initially adsorbate-free β-Si3N4(0001) surface in a rearranged configuration, at an adsorbed HF loading of 2.7/nm², reaction HF(g) → HF(surface, split or whole), 1.50 nm² slab cell; r2SCAN+rVV10 (remark: not checked against measurements; a rebuilt layer, which a real surface needn't reach; its edge-sharing tetrahedra may be unusually reactive); mean reaction energy between zero coverage and this coverage: -4.17 eV; mean ΔE_rxn from 1.3 nm⁻² up to this coverage: -4.01 eV
Br/Si(111), coverage 15.6 Br nm⁻², adsorbed on the clean 2×2 adatom/rest-atom reconstruction, reaction 1/2 Br2(g) → Br(surface), 1.53 nm² slab cell; r2SCAN+rVV10 (remark: this method missed its lab check on metals; a rebuilt layer, which a real surface needn't reach); mean reaction energy between zero coverage and this coverage: -1.58 eV; mean ΔE_rxn from 11.7 nm⁻² up to this coverage: -0.94 eV
GaAs(110) slab with 0.7 HBr per nm² adsorbed on its originally bare surface, reaction HBr(g) → HBr(surface, split or whole), 1.35 nm² slab cell; HSE06//r2SCAN+rVV10 (remark: r2SCAN+rVV10 missed its lab check on metals); mean reaction energy between zero coverage and this coverage: -1.19 eV
initially clean Pd(111) after adsorption of 3.8 Cl atoms per nm², reaction HCl(g) → Cl(surface) + 1/2 H2(g), 0.79 nm² slab cell; RPBE//r2SCAN+rVV10 (remark: r2SCAN+rVV10 missed its lab check; its electronic state is in doubt; r2SCAN+rVV10's magnetism here may be an artefact); mean reaction energy between zero coverage and this coverage: -0.37 eV
O-covered InP(110) at a coverage of 4.1 O atoms/nm², starting from the clean surface, reaction 1/2 O2(g) → O(surface), 1.47 nm² slab cell; HSE06//r2SCAN+rVV10 (remark: r2SCAN+rVV10 missed its lab check on metals; a rebuilt layer, which a real surface needn't reach); mean reaction energy between zero coverage and this coverage: -2.90 eV; mean ΔE_rxn from 2.0 nm⁻² up to this coverage: -3.14 eV
Ge(111) with a full top-site H termination (one H per top Ge atom) after adsorbing 4.8 HCl per nm², reaction HCl(g) → HCl(surface, split or whole), 1.25 nm² slab cell; HSE06//r2SCAN+rVV10 (remark: r2SCAN+rVV10 missed its lab check on metals; a rebuilt layer, which a real surface needn't reach); mean reaction energy between zero coverage and this coverage: -0.10 eV; mean ΔE_rxn from 3.2 nm⁻² up to this coverage: -0.11 eV
initially clean Rh(111) after adsorption of 12.1 O atoms per nm², reaction O(g) → O(surface), 0.75 nm² slab cell; rev-vdW-DF2//r2SCAN+rVV10 (remark: r2SCAN+rVV10 missed its lab check; a rebuilt layer, which a real surface needn't reach; r2SCAN+rVV10's magnetism here may be an artefact); mean reaction energy between zero coverage and this coverage: -4.72 eV
H-covered GaN(10-10) at a coverage of 12.2 H atoms/nm², starting from the clean surface, reaction H(g) → H(surface), 0.99 nm² slab cell; RPBE//r2SCAN+rVV10 (remark: not checked against measurements); mean reaction energy between zero coverage and this coverage: -3.05 eV